CuNi2NbTi [Ama2, #40] was studied in GAM, where its ΔHf equals 0.0 eV per atom.
Within r²SCAN, Ir4Co4Si3Ge [Pm] is found to have a ΔHf of -0.3 eV per atom.
alpha-cristobalite AlPO4 was studied in TPSS (remark: doubtful: it includes the strain energy of another functional's geometry), where its ΔHf equals -2.7 eV per atom. When AlPO4 (phase not stated) is measured, the formation enthalpy is -1733.8 kJ/mol (single crystal, 298 K).
ordered Sc2BiSe0.5S0.5 [I-4m2, #119] was studied in SevenNet-0 (machine-learned potential), where its ΔHf equals -1.2 eV per atom.